Computed values

1. BaPS3 [P21/c], Ge substituting for P, 25% Ge: GGA-PBEsol (remark: doubtful: the moment doesn't fit the electron count, so bands are partly filled on this k-mesh) total spin moment ms of the cell 0.561 Bohr magnetons, largest on-site spin moment 0.037 Bohr magnetons
2. LiMgAs [F-43m], neutral Mg antisite on the Li site, 48 atoms per supercell: GGA-PBE (remark: doubtful: the moment doesn't fit the electron count, so bands are partly filled on this k-mesh) total spin moment ms of the cell 0.701 Bohr magnetons, largest on-site spin moment 0.004 Bohr magnetons
3. CdSnF6 [R-3], Bi substituting for Sn, under +3% of biaxial strain in the (0001) plane, 1 in 4: r²SCAN total spin moment ms of the cell 1 Bohr magnetons, largest on-site spin moment 0.136 Bohr magnetons
4. HfSSe, neutral missing Se atom in a sheet, 36 atoms per supercell: r²SCAN (remark: doubtful) total spin moment ms of the cell 0.500 Bohr magnetons, largest on-site spin moment 0.049 Bohr magnetons